DFT results

a-InGaZnO4, O atom (bonded to 2 In, 1 Ga and 1 Zn; 3.64 Å from the defect) at interstitial H (charge -1; as a hydroxyl; nearest metals Zn at 2.5 Å, Zn at 2.6 Å, In at 2.6 Å, In at 2.8 Å and Ga at 2.9 Å) | r2SCAN meta-GGA (remark: such values missed their lab check; a learned potential made the glass; metals trap two of the electrons, and in HSE06 such forms are almost never as stable as charge +1; includes a lasting rearrangement of the glass) | ¹⁷O C_Q: -3.18 MHz | asymmetry parameter η of the electric field gradient tensor: 0.39